DFT results

compound  space group  case  observed  method  remark  result
rock salt SrTe  Fm-3m, no. 225  under biaxial strain of -1.2% in the (110) plane  -  GLLB-SC  -  orientationally averaged effective hole mass (harmonic average) 0.405 m_0
NaCl-type NaBr  -  at 6 GPa  NaBr (Fm-3m) at ambient pressure: C11 = 40.1 GPa (295 K), C12 = 10.13 GPa (single crystal, 298 K); NaBr (NaCl structure, Fm-3m) at ambient pressure: Young's modulus = 29.26 GPa (polycrystal, 298 K, Voigt-Reuss-Hill average of single-crystal constants, from single-crystal elastic constants); NaBr (cubic, Fm-3m) at ambient pressure: shear modulus = 11 GPa (polycrystal, 293 K)  GGA-PBEsol  -  orientationally averaged effective hole mass (harmonic average) 0.793 m_0; modulus of rigidity (Hill average) 19.05 GPa; E_Hill 50.44 GPa; elastic constant C11 106.7 GPa; elastic constant C12 18.31 GPa
BaAlGeH  P3m1, no. 156  under biaxial strain of +1% in the (0001) plane  -  BLYP  doubtful  orientationally averaged effective hole mass (harmonic average) 0.487 m_0
Li2CaPbO4  I-42m, no. 121  -  -  GGA-PBEsol  -  orientationally averaged effective hole mass (harmonic average) 3.292 m_0; elastic constant C11 197.0 GPa; elastic constant C12 54.61 GPa; elastic constant C13 46.55 GPa; elastic constant C33 63.47 GPa
hexagonal CdSe  -  at 4 GPa  CdSe (P63mc) at ambient pressure: hole mass = 0.6 m_e (density-of-states)  DFT-LDA  -  orientationally averaged effective hole mass (harmonic average) 0.160 m_0
Ba4Se3S  Pm-3m, no. 221  -  -  GGA-PBEsol  -  orientationally averaged effective hole mass (harmonic average) 0.462 m_0; modulus of rigidity (Hill average) 23.56 GPa; E_Hill 59.50 GPa; Γ-point frequency of the computational cell's topmost phonon branch 133.2 cm⁻¹; alloy formation enthalpy from the Fm-3m parent compounds BaS and BaSe 8.966 meV/atom; Hill-averaged Poisson ratio 0.263
GaAlP2  P3m1  -  -  DFT-LDA  -  orientationally averaged effective hole mass (harmonic average) 0.321 m_0
Li2ZrN2  P-3m1, no. 164  under biaxial strain of -0.8% in the (0001) plane  -  GGA-PBE  -  orientationally averaged effective hole mass (harmonic average) 0.513 m_0
InAl2P2As  I-4m2, no. 119  cell parameters taken from InAl2P2Sb  -  DFT-LDA  -  orientationally averaged effective hole mass (harmonic average) 0.204 m_0
cubic BAs  F-43m, no. 216  at 3 GPa  -  r2SCAN meta-GGA  -  orientationally averaged effective hole mass (harmonic average) 0.220 m_0
cubic KTaO3  -  at 10 GPa  -  GGA-PBE  doubtful  orientationally averaged effective hole mass (harmonic average) 1.368 m_0
cubic diamond (C)  -  under biaxial strain of +2% in the (001) plane  unstrained C (diamond, Fd-3m): hole mass = 0.75 m_e (298 K)  GFN1-xTB (tight binding)  -  orientationally averaged effective hole mass (harmonic average) 0.414 m_0; energy difference ΔE with respect to the unstrained lattice 16.08 meV/atom; average in-plane normal stress (+ tensile, − compressive) 22.50 GPa
ScInN2  P3m1, no. 156  -  -  GGA-PBE  doubtful  orientationally averaged effective hole mass (harmonic average) 0.549 m_0
beta-cristobalite SiO2  I-42d, no. 122  uniaxial [001] strain of -2%  -  GGA-PBE  -  orientationally averaged effective hole mass (harmonic average) 3.226 m_0
O3-type NaCoO2  -  under biaxial strain of -0.5% in the (0001) plane  -  DFT-LDA  doubtful  orientationally averaged effective hole mass (harmonic average) 3.494 m_0
ZnSiN2  R-3m  +0.8% biaxial strain in the (0001) plane  -  GGA-PBE  -  orientationally averaged effective hole mass (harmonic average) 0.683 m_0; energy difference ΔE with respect to the unstrained lattice 1.965 meV/atom; average in-plane normal stress (+ tensile, − compressive) 4.609 GPa
B2PSb  R3m  +3% uniaxial strain along [0001], other dimensions held  -  PBE+D3(BJ)  doubtful: the gap is so narrow that the bands may be inverted  orientationally averaged effective hole mass (harmonic average) 0.265 m_0
β-Li3N  -  -  -  GGA-PBE  -  orientationally averaged effective hole mass (harmonic average) 1.102 m_0
Sr2ZnN2  I4/mmm, no. 139  -  -  GGA-PBE  doubtful  orientationally averaged effective hole mass (harmonic average) 0.801 m_0
Ge2STe  R3m, no. 160  -  -  LDA (VWN)  -  orientationally averaged effective hole mass (harmonic average) 0.218 m_0
6H-SiC  -  uniaxial [0001] strain of +1.5%  unstrained SiC (6H, P63mc): hole mass = 1 m_e (single overall value)  GFN1-xTB (tight binding)  -  orientationally averaged effective hole mass (harmonic average) 1.002 m_0; energy difference ΔE with respect to the unstrained lattice 3.283 meV/atom; stress along the uniaxial loading direction (positive for tension) 6.183 GPa
half-Heusler TiNiGe  -  -  -  GGA-PBEsol  -  orientationally averaged effective hole mass (harmonic average) 0.878 m_0; modulus of rigidity (Hill average) 90.40 GPa; E_Hill 228.2 GPa; elastic constant C11 263.9 GPa; elastic constant C12 108.2 GPa
InAl2As2Sb  I-4m2, no. 119  -  -  GGA-PBE  -  orientationally averaged effective hole mass (harmonic average) 0.114 m_0
YAlN2  P3m1, no. 156  under biaxial strain of +3% in the (0001) plane  -  DFT-LDA  doubtful  orientationally averaged effective hole mass (harmonic average) 1.740 m_0